First-principles data

r2SCAN+rVV10 predicts that W2As3S4 [P312] has a formation energy from the elements of -0.59 eV/atom.
r2SCAN predicts that CaY$_3$CuAu$_3$Si$_4$ [P$\bar{6}$m2, #187] has a formation energy from the elements of -0.80 eV/atom.
Measurements on Bi2O3 (P21/c) find a formation enthalpy of -573.9 kJ/mol. r2SCAN gives Bi$_2$O$_3$ (bismuth oxide) [Fd$\bar{3}$m, #227] a formation energy from the elements of -1.25 eV/atom.
r2SCAN gives ZnGaAlO$_4$ (zinc gallium aluminum oxide) [Imma, #74] a formation energy from the elements of -2.45 eV/atom.